Calculated properties

With DFT-r2SCAN, we obtain for C₂Nb₄SnZn [P6̄m2] an atomic volume of 15 A^3/atom.
Calculations on the neutral Va_As defect in Al₂AsSb [Pmc2₁] (64-site supercell, all Δμ = 0 relative to the elemental phases) with DFT (LDA) (remark: doubtful: it includes the strain energy of another functional's geometry) yield a defect formation enthalpy ΔHf of 4.1 eV.
With DFT-HSE06, we obtain for Ga substituting for Au in CaAu2In [Fm-3m] (1 in 16) a near-Fermi-level density of states (DOS, window half-width ≈ 0.4 eV) of 0.328 states/eV per atom.
Calculations on the neutral Gaᵢ defect in Ga₈Ni₆Zn [R3̄] (30-atom simulation cell) with DFT-HSE06 yield a near-Fermi-level density of states (DOS, window half-width ≈ 0.4 eV) of 0.215 states/eV per atom.